Simulation summary

compound	space group	system	functional	remark	result
planar-constrained hexagonal h-AlN with 8.33% of the cations replaced by In	-	clamped to the wurtzite phase's (0001) plane at +1% biaxial strain, one quasi-random Al44In4N48 cell	HSE06 on r2SCAN+rVV10 geometries	not checked against measurements	ΔE relative to the wurtzite film 394.1 meV per formula unit
unsupported 6-cation-layer (010) slab cleaved from ferroelectric o-HfO2 (Pca21)	-	polar axis c, at +3% biaxial strain, bare	HSE06 on r2SCAN+rVV10 geometries	not checked against measurements; it may have no barrier to the lower form; only metastable; the k-mesh can miss a band edge	IP (average of both sides) 8.16 eV; electron affinity E_vac − E_C (avg. of both sides) 2.94 eV; theoretical energy gap (counting any surface states) 5.22 eV
the gas-phase dissociative electron attachment e⁻ + RuBr2(CO)3 → RuBr(CO)3 + Br⁻	-	-	ωB97M-V//ωB97X-D3(BJ)	not checked against measurements	0 K thermochemical threshold energy -0.92 eV
thermal ALD of Ru on Ru(10-15) using (ethylbenzene)(1,3-cyclohexadiene)Ru(0) followed by H2O	-	doses: 10 Pa for 2 s then 100 Pa for 10 s, with 5 s purges, PhEt: ethylbenzene, chd: 1,3-cyclohexadiene	a mean-field microkinetic model on r2SCAN+rVV10//rev-vdW-DF2 (worse than guessing on published processes)	this model missed its lab check; every site acts as a step edge in the model; the precursor already loosens a ligand as it lands; the model has no sink for the precursor's carbon, so any that stays limits growth; unlimited, CVD-like growth from an endless supply of gas	net Ru deposition per ALD cycle at 200 °C 0.47 atoms/nm²
gas-phase dissociative ionization e⁻ + Se(vinyl) → Se + C2H3⁺ + 2 e⁻	-	-	B2GP-PLYP-D3(BJ)//ωB97X-D3(BJ)	not checked against measurements	0 K thermochemical threshold energy 11.73 eV
gas-phase reaction Ga(iPr)Cl2 → GaHCl2 + propene	-	-	transition-state theory on ωB97M(2)//PBE0-D3(BJ)	not checked against measurements	base-10 logarithm of the high-pressure limiting rate constant (in s⁻¹) at 200 °C -9.2; base-10 logarithm of the high-pressure limiting rate constant (in s⁻¹) at 300 °C -5.3; base-10 logarithm of the high-pressure limiting rate constant (in s⁻¹) at 400 °C -2.6
amorphous SiO2 with 4.1 OH per nm²	-	reaction [C4H10O3P]* + Mo(CO)6 → [C4H10O3P]Mo(CO)5* + CO at a full inhibitor layer of butylphosphonic acid (bound by BuPO3H2 + OH* → PC4H10O3* + H2O; 3.4 per nm²), less one molecule per cell,, 1.45 nm² cell, gas at 10 Pa	transition-state theory on optB88-vdW//r2SCAN+rVV10	not checked against measurements; an unconfirmed saddle; one patch of a glass that a learned potential made; the separated products may be too high; the slab has a lower form; with estimated vibrations	log10 of the net rate per site in s⁻¹ at 150 °C, ignoring competing reactions -3.4; log10 of the net rate per site in s⁻¹ at 250 °C, ignoring competing reactions -1.6; log10 of the net rate per site in s⁻¹ at 350 °C, ignoring competing reactions -1.4
gaseous GeO(OH)	-	name: hydroxooxogermanium	ωB97M-V//ωB97X-D3(BJ)	not checked against measurements	adiabatic ionisation energy 9.41 eV; vertical electron affinity EA_v 2.75 eV; electron affinity E(optimized neutral) − E(optimized anion) 2.97 eV; vertical photodetachment energy of the anion 3.11 eV
an isolated pair of neutral Pd and Bi atoms	-	lowest electronic state found, spin-unrestricted	scalar-relativistic r2SCAN	-	S² expectation value at an internuclear distance of 0.9 Å 0.76; S² expectation value at an internuclear distance of 1 Å 0.76; S² expectation value at an internuclear distance of 1.1 Å 0.76; S² expectation value at an internuclear distance of 1.2 Å 0.76; S² expectation value at an internuclear distance of 1.3 Å 3.76; S² expectation value at an internuclear distance of 1.4 Å 3.76
orthorhombic YF3	Pnma	Sn on Y's site	r2SCAN with HSE06 band edges	such peaks were too low in GaN; this method missed its lab check on levels	PL peak position for radiative hole capture by the 0 charge state 3.14 eV
the reaction NO* → N* + O* on Ir(211)	-	-	rev-vdW-DF2	this method missed its lab check; a much lower path may exist; no saddle was found on the path	peak energy of the proposed reaction pathway with respect to the adsorbed reactant 1.07 eV
the reaction SiClF2* → SiF2* + Cl* on Ru/Si-terminated CsCl-type RuSi(110)	-	-	harmonic transition-state theory on RPBE//rev-vdW-DF2	-	base-10 logarithm of the forward reaction rate constant in s⁻¹ at 200 °C 4.0; base-10 logarithm of the forward reaction rate constant in s⁻¹ at 300 °C 5.5; base-10 logarithm of the forward reaction rate constant in s⁻¹ at 400 °C 6.6; log10 of the reverse rate constant in s⁻¹ at 300 °C, per site at unit coverages 9.6
free-standing rs-MgO(110) (bulk space group Fm-3m, thickness of 10 cation layers)	-	2×2 cell, with 2 NH3 taken up on each face per 50 Å² cell	r2SCAN+rVV10	not checked against measurements	average net cation charge from Bader analysis in cation layer 1 from the surface, mean of both surfaces 1.66 e; average net cation charge from Bader analysis in cation layer 2 from the surface, mean of both surfaces 1.67 e; average net cation charge from Bader analysis in cation layer 3 from the surface, mean of both surfaces 1.67 e; average net cation charge from Bader analysis in cation layer 4 from the surface, mean of both surfaces 1.67 e; average net cation charge from Bader analysis in cation layer 5 from the surface, mean of both surfaces 1.67 e
gaseous Si(nPr)Cl3⁻	-	doublet, anion of: trichloro(propyl)silane	ωB97X-D3(BJ)	-	vibrational zero-point energy 2.686 eV
gas-phase dissociative ionization e⁻ + Ge(dmamp)2 → Ge(dmamp)⁺ + dmamp + 2 e⁻	-	dmamp: 1-dimethylamino-2-methyl-2-propoxo	PBE0-D3(BJ)//ωB97X-D3(BJ)	not checked against measurements	0 K thermochemical threshold energy 9.04 eV
diffusion of the Al self-interstitial along the coincidence interface of Al3Sc(111) with two sheets of graphene	-	matched at 3:16 surface cells, rotated by 30°, graphene strained by 1.8% and 1.8%	RPBE+D4	the same calculation in r2SCAN missed its lab check; an idealized interface; its dispersion energy is unsure	E_m along [10-1] 0.42 eV; E_m along [-12-1] 0.42 eV; lowest activation energy for migration along the boundary minus that in the bulk 0.37 eV; migration barrier in the easiest direction minus the bulk's, plus the segregation energy -2.34 eV